We ran a collision-limit estimate on CCSD(T)//PBE0-D3(BJ) on the gas-phase reaction Li(dmp) → Li + dmp (dmp: 3-dimethylaminopropyl) (remark: not checked against measurements) and found that its upper-bound log10 k(p→∞) at 200 °C, with k in s⁻¹ is -9.6, its upper-bound log10 k(p→∞) at 300 °C, with k in s⁻¹ is -4.9 and its upper-bound log10 k(p→∞) at 400 °C, with k in s⁻¹ is -1.7.